Computed values

monoclinic C₁₂H₁₄Cl₂ in P2₁/c
functional: r2SCAN+rVV10
rate of change of the band gap with pressure: -111 meV/GPa
computed V(dE_g/dV): 1.37 eV
computed direct band gap deformation potential ∂E_g,dir/∂ln V: 1.10 eV
modulus of hydrostatic compression: 12.3 GPa

monoclinic Sr₂GeSb₂ in P2₁/c
functional: r2SCAN+rVV10
rate of change of the band gap with pressure: -12.1 meV/GPa
computed V(dE_g/dV): 0.44 eV
computed direct band gap deformation potential ∂E_g,dir/∂ln V: 0.04 eV
modulus of hydrostatic compression: 36.3 GPa

monoclinic TmMoO₄F in P2₁/c
functional: DFT (r2SCAN)
remark: 4f levels left out
rate of change of the band gap with pressure: 4.4 meV/GPa
computed V(dE_g/dV): -0.44 eV
computed direct band gap deformation potential ∂E_g,dir/∂ln V: -0.36 eV
modulus of hydrostatic compression: 99.6 GPa

monoclinic RbO₃ in P2₁/c
functional: DFT (r2SCAN)
rate of change of the band gap with pressure: -19.5 meV/GPa
computed V(dE_g/dV): 0.36 eV
computed direct band gap deformation potential ∂E_g,dir/∂ln V: 0.14 eV
slope of ln(magnetic moment) vs. ln(volume): 0.06
modulus of hydrostatic compression: 18.4 GPa